Task: estimate the r²SCAN result for the 119Sn Mössbauer spectrum of Ni10Sn5P3 in P-1.
Answer: mean IS (vs. CaSnO3 or SnO2) 1.82 mm/s

Q: What does r2SCAN+U give for K3MoF6 in Fm-3m?
A: The dNN(Mo–F) is 2.05 Å and the dNN(K–F) is 2.46 Å.